Computed values

Q: What does DFT (r2SCAN) give for PdAuSi4 (P4/mmm)?
A: The formation energy per atom is 0.12 eV per atom.

Task: estimate the MGGAC result for Mn3GeSn2 (P6/mmm) (alternating spin-up and spin-down (0001) planes).
Answer: average DOS within approximately ±0.4 eV of the Fermi level 0.625 states/eV per atom and maximum site-projected spin moment 3.401 Bohr magnetons

Q: What does DFT (PBEsol) give for Hf4TiNbN6 (P3m1)?
A: The formation energy per atom is -1.85 eV per atom.

Task: estimate the HSEsol result for Sc6As4TeS (C2/m) (+2% uniaxial strain along [001]).
Answer: calculated bandgap 0.00 eV

Q: What does N12 give for NiTe2O6F2 (P-3)?
A: The conduction-band effective mass is 0.64 mₑ.

Task: estimate the hybrid DFT (HSE06) result for Zr2Au4Cd3 (C2/m).
Answer: average DOS within approximately ±0.2 eV of the Fermi level 0.341 states/eV per atom

Task: estimate the PET-OMat-S (machine-learned potential) result for ZnMoO3 (R3c) (remark: without LO-TO splitting).
Answer: ω_max(Γ) 665 cm^-1

Task: estimate the DFT (PBEsol) result for Mg2PAs3 (Cmc21).
Answer: mean atomic volume 24.3 Å³ per atom

Q: What does HSE06+D3(BJ) give for NbNO2F6 (C2/m) (at 1 GPa)?
A: The calculated min. direct gap is 6.037 eV.

Task: estimate the DFT (PBEsol) result for LaAgC (P4/nmm).
Answer: formation energy per atom 0.50 eV per atom

Q: What does DFT (r2SCAN) give for Ba3Ga3Si2SbO14 (P321)?
A: The calculated min. direct gap is 4.308 eV.

Task: estimate the PBEsol+D3(BJ) result for C14H4Te12 (P-1).
Answer: calculated bandgap 0.22 eV